First-principles data

[PET-OMat-S (machine-learned potential)] V2FeCo3 [C2], +1.5% (001) biaxial strain: cell volume per atom = 11.7 Å³ per atom
[GFN1-xTB (tight binding)] Ag12CuAu [Cmmm]: cell volume per atom = 18.6 Å³ per atom
[DFT-LDA] TaRuCo2 [P4/mmm]: cell volume per atom = 12.2 Å³ per atom
[r2SCAN meta-GGA] La2Mo4O15 [P21/c], -0.5% (001) biaxial strain: cell volume per atom = 14.7 Å³ per atom